Computed values

Hf2Ca2OF12 (Cm), element: O / the Bethe-Salpeter equation for an X-ray absorption spectrum (on r2SCAN's bands) / X-ray absorption cross section at the first maximum of the oxygen K edge from the Bethe–Salpeter equation 7.75 Mb
CaAg2O2Br2 (C2/m) / the Bethe-Salpeter equation for an X-ray absorption spectrum (on r2SCAN's bands) / X-ray absorption cross section at the first maximum of the oxygen K edge from the Bethe–Salpeter equation 4.72 Mb
β-boric oxide (Cmc21) / the Bethe-Salpeter equation for an X-ray absorption spectrum (on r2SCAN's bands) (remark: at one of O's 2 sites) / X-ray absorption cross section at the first maximum of the oxygen K edge from the Bethe–Salpeter equation 3.54 Mb
TaOI2Br (C2/m) / the Bethe-Salpeter equation for an X-ray absorption spectrum (on r2SCAN's bands) / X-ray absorption cross section at the first maximum of the oxygen K edge from the Bethe–Salpeter equation 3.01 Mb